First-principles data

formula & symmetry & functional & formation energy [eV per atom] \\
\hline
Ra2AcRuO6 & R-3 & r²SCAN & -2.55 \\